First-principles data

amorphous Ta54Nb46 oxide by r2SCAN+rVV10 (remark: a learned potential made the glass; the cells have voids; this method failed its lab check; its conductivities tend to be low) → Allen-Feldman thermal conductivity at 600 K 0.755 W/m·K
amorphous Ta0.59Sr0.18Zr0.18Si0.05O2.11 by r2SCAN+rVV10 (remark: a learned potential made the glass) → ion-clamped dielectric constant 3.92, static permittivity ε_s 17.7